We ran r2SCAN on Ta₂RhIrBa₂F₂ (space group P-4m2, No. 115) and found that its N(E) within ~0.2 eV of E_F is 0.754 states/eV per atom.
When tantalum tungsten platinum sulfide (TaWPtS₆) (space group Cm, No. 8) is calculated with BEEF-vdW (remark: doubtful: the average over energy may be far from the value at the Fermi level itself, and can even change the other way), the N(E) within ~0.2 eV of E_F is 0.421 states/eV per atom.